With r2SCAN+rVV10, we obtain for the etch step (*O)2Si(CH3)2 + HF(g) + H2O(g) → (*O)2SiF(CH3) + CH4(g) + H2O(g) (HF replacing CH3, with H2O as the proton's relay) on a-SiO2 (4.1 Si-CH3/nm²) (Si site with initial bond lengths Si-O 1.64, 1.65 Å and Si-C 1.84, 1.85 Å, breaking the 1.85 Å bond, 1.45 nm² cell) (remark: one patch of a glass that a learned potential made; one site of one small amorphous model) a position of the slab's highest filled level prior to reaction, with the vacuum level set to zero of -7.25 eV, a position of the slab's lowest empty level prior to reaction, with the vacuum level set to zero of -1.11 eV and a Δμ⊥ per cell (initial surface → TS, outward positive) of 0.05 e Å.
With r2SCAN+rVV10, we obtain for the etch step (*O)(*Si)(*SiH)SiF + HF(g) → (*Si)(*SiH)SiF2···*OH (HF adding across the Si-O back bond; O inserted in one of its back bonds) on Si(100)-2×1 with the dangling bond of every dimer atom saturated by one H (A_cell = 1.18 nm²) (remark: its k-points omit Γ, so the gap may be too wide) a position of the slab's highest filled level prior to reaction, with the vacuum level set to zero of -5.55 eV and a position of the slab's lowest empty level prior to reaction, with the vacuum level set to zero of -3.70 eV.